La2Zn3InAl4 (space group No. 115), neutral In-on-La antisite, 30-atom cell, from the pure elements by r²SCAN => formation energy 3.65 eV
Hf4Se5Te3 (space group No. 156), P incorporated on the Se sublattice (site 3 of 5), 1 in 15 by OFR2 (remark: doubtful: the average over energy may be far from the value at the Fermi level itself, and can even change the other way) => density of states within about 0.4 eV of the Fermi level 0.173 states/eV per atom
MnRuNiGa (space group No. 216), (110) slab, 4.1 Å film by PBEsol+SOC => work function 4.66 eV
Ag3Cu (space group P4/nmm), (100) surface, 7.1 Å film by GGA-PBEsol => surface energy 1.29 J/m²
Hf3ZrS8, freestanding sheet by TPSS => ionization energy 6.49 eV
MgScGa (space group No. 194), (10-10) slab, 8.2 Å film by r²SCAN => surface energy 1.65 J/m²
AlSiP3 (space group No. 62), (001) slab, 6.1 Å film by SOGGA => surface energy 0.52 J/m²
BaMg2FeH8 (space group P-3m1), neutral H vacancy (1-fold site), 36-atom cell by HSE12 => theoretical widest gap near the Fermi level 2.576 eV, theoretical gap between filled and empty levels 2.576 eV, net spin moment of the cell 1 μB, largest spin moment on one atom 0.687 μB
pyrite-type PdN2 (space group Pa-3), Li substituting for Pd, 1 in 16 by GGA-PBEsol (remark: doubtful) => substitution energy -1.29 eV
NbPd14Al (space group No. 123), neutral Nb-on-Pd antisite (site 1 of 5), 32-atom cell, from the pure elements by SevenNet-0 (machine-learned potential) => formation energy -2.18 eV
KAcSeTe (space group No. 160) by r²SCAN => formation energy -1.94 eV per atom
TiAl2 (space group No. 59) by GGA-PBEsol => density of states within about 0.2 eV of the Fermi level 0.718 states/eV per atom
AsPTe3 (space group C2/m) by vdW-DF3-opt1 => volume 26.7 Å³ per atom
MgPtAs (space group No. 216) by vdW-DF3-opt2 => density of states within about 0.2 eV of the Fermi level 0.429 states/eV per atom, mean Fermi velocity 7.048 10⁵ m/s
W9Tl2Si16 (space group No. 1), close pair by GGA-PBEsol (remark: doubtful) => interaction energy of the pair (negative for attraction) -0.364 eV
La4Sn3 (space group I-43d), neutral Sn vacancy, 28-atom cell, Sn-rich by PET-OMAD-S (machine-learned potential) => formation energy 1.99 eV
α-cristobalite GeO2, (001) slab, 5.4 Å film by MACE-MPA-0+D3(BJ) (machine-learned potential) => surface energy 1.52 J/m²
Ag4Cu (space group No. 15), (001) slab, 6.9 Å film by HSE06 (remark: doubtful: it includes the strain energy of another functional's geometry) => surface energy 0.82 J/m²
Mn2Ga5 (space group P4/mbm), (100) surface, 4.3 Å film by r²SCAN => magnetic moment 0.78 μB per atom
Mn5Ni (space group P-62m) by HSE06 => density of states within about 0.2 eV of the Fermi level 0.827 states/eV per atom
AuSbS2 (space group No. 2) by GGA-PBEsol => hole mass (harmonic mean over directions) 0.392 m_e, shear modulus (Hill average) 9.58 GPa, Young's modulus (Hill average) 24.78 GPa, Poisson's ratio (Hill average) 0.293, longitudinal speed of sound in a polycrystal 2.279 km/s
LaUAs2 (space group P4/mmm), (110) surface, 5.9 Å film by PBEsol+D3(BJ) => magnetic moment 0.71 μB per atom
WO3 (space group No. 221), Cd incorporated on the W sublattice, 1 in 8 by LDA (remark: doubtful: it includes the strain energy of another functional's geometry) => substitution energy 12.68 eV
Sc4SbTeSe2 (space group No. 10) by HSE06 => formation energy -1.48 eV per atom
MgSnPAs (space group I212121), In substituting for Mg, 1 in 10 by r²SCAN => lattice constant a 5.970 Å, lattice constant b 6.032 Å, lattice constant c 11.81 Å, mean distance from the doped site to its 4 nearest neighbours 2.623 Å, change in volume per atom 1.105 %
HfZrCS (space group No. 160), (11-20) slab, 5.0 Å film by r2SCAN+rVV10 => work function 3.53 eV
Ba3HfTi2O9 (space group No. 164), Sb incorporated on the Ti sublattice, 1 in 6 by r²SCAN => lattice constant a 5.752 Å, lattice constant c 7.048 Å, mean distance from the doped site to its 6 nearest neighbours 1.993 Å, change in volume per atom 1.106 %
paramelaconite (Cu4O3), W incorporated on the Cu sublattice (4-fold site), 1 in 16 by GGA-PBEsol (remark: doubtful: it relaxed to a cell whose proportions differ from the given one's by over 8%) => substitution energy -0.70 eV
Y5AsSb4 (space group No. 139), (100) slab, 4.3 Å film by GGA-PBEsol => surface energy 1.03 J/m²
Cd5Zn3S8 (space group No. 156) by HSE06 => theoretical widest gap near the Fermi level 2.267 eV, theoretical gap between filled and empty levels 2.267 eV
Ag2CuSnS4 (space group No. 82), Bi incorporated on the Sn sublattice, 1 in 4 by GGA-PBEsol => density of states within about 0.4 eV of the Fermi level 0.521 states/eV per atom
IrF4 (space group Fdd2), (100) surface, 11.7 Å film by HISS => largest spin moment on one atom 1.702 μB